Calculated properties

PBEsol predicts that a neutral As vacancy in BaTiAs2O8 (C2/m) (36-atom cell) has a theoretical gap between filled and empty levels of 0.957 eV.
PBEsol predicts that As on the Cu site (As_{Cu}) in Cu3Au-type PdCu3 (1-in-24 replacement) has a substitution energy of -0.55 eV.
HSE06 predicts that elpasolite Cs2NaYCl6 has a theoretical widest gap near the Fermi level of 6.553 eV and a theoretical gap between filled and empty levels of 6.553 eV.
PET-OMAD-S (machine-learned potential) gives Au on the Hg site (Au_{Hg}) in tetragonal Cu2HgSnS4 (I-42m, tetragonal) (1-in-4 replacement) a substitution energy of 0.58 eV.
r2SCAN gives KNiAu3C6N6 (P312) a largest spin moment on one atom of 1.702 μB.
MACE-MPA-0+D3(BJ) (machine-learned potential) gives tetragonal La2FeAlO6 (I4/m, tetragonal) (remark: not the ground state) a volume of 11.6 Å³/atom.
r2SCAN gives orthorhombic ordered Al0.75Ga0.25Sb0.5As0.5 (Cmm2, orthorhombic) a mean distance from As to its 4 nearest neighbours of 2.503 Å.
r2SCAN+rVV10 predicts that Co substituting for Al in K2H2AlOF5 (Cmcm) (1 in 4) (remark: doubtful: it relaxed to a cell whose proportions differ from the given one's by over 8%) has a net spin moment of the cell of 4 μB and a largest spin moment on one atom of 3.162 μB.